Simulation summary

| Crystal | Space group | System | Functional | Remark | Substitution energy [eV] |
|---|---|---|---|---|---|
| Tl2TiFCl4 | P4/mmm | S_Cl defect, 1 in 16 | PBEsol | - | 0.8 |
| ZrIr2In | P4/mmm | Ta_Zr defect, 1 in 8 | BEEF-vdW | doubtful: it includes the strain energy of another functional's geometry | 1.4 |
| YZrSb | I4/mmm | Bi_Sb defect, 1 in 10 | HSE06 | doubtful: it includes the strain energy of another functional's geometry | 0.8 |
| EuAu5 | P6/mmm | Sr substituting for Eu, 1 in 6 | PET-OMat-S (machine-learned potential) | - | 0.0 |
| Zr3AgZn2 | P4/mmm | Hf_Zr defect (13-fold site), 1 in 12 | PBEsol | - | 0.1 |
| wolframite-type ScTaO4 | P2/c | Ag substituting for Sc, 1 in 4 | r2SCAN | - | 10.8 |
| Au3SnP7 | P21/m | Sb_Sn defect, 1 in 4 | SCAN+rVV10 | doubtful: it includes the strain energy of another functional's geometry | 1.0 |
| Sr2Au2Ge3 | P21/m | As_Ge defect (9-fold site), 1 in 12 | PBEsol | - | -0.3 |
| CaZnSi | P63/mmc | Cu_Zn defect, 1 in 8 | LDA | doubtful: it includes the strain energy of another functional's geometry | 0.1 |
| Ba2Pd4ZnAs3 | P-4m2 | Cu_Pd defect (site 2 of 3), 1 in 16 | PBEsol | - | 0.5 |
| Cu3AsS4 | I-42m | Hg_Cu defect (site 1 of 2), 1 in 15 | mBEEF | doubtful: it includes the strain energy of another functional's geometry | 1.1 |
| orthorhombic LaMnO3 | - | Cd_Mn defect, 1 in 8 | r2SCAN | doubtful | 2.6 |
| B11 TiAg | - | Au_Ti defect, 1 in 16 | PBEsol | - | 0.2 |
| BaI2O6 | C2/c | Cs substituting for Ba, 1 in 4 | HSE06 | doubtful: it includes the strain energy of another functional's geometry | 6.5 |
| Mg3RhAg2 | P4/mmm | In_Mg defect (13-fold site), 1 in 12 | r²SCAN+rVV10 | - | -0.2 |
| Ga3Al4P2As5 | R3m | Sn_As defect (site 1 of 5), 1 in 15 | r2SCAN | - | 2.0 |